compound  symmetry  functional  maximum atomic magnetic moment μ_max [μ_B]  μ_0M_s [T]  energy advantage of parallel spin alignment over the best alternative arrangement [meV per magnetic atom]
LiCuNiF6  R3  r2SCAN+U  1.65  0.00  -115.2